Si2SbAs3O14 in P3 was studied in r²SCAN (remark: doubtful: the cell and its end members may not have kept one structure), where its mixing enthalpy with respect to P63/m SiSb2O7 and P63/m SiAs2O7 equals 9.604 meV/atom.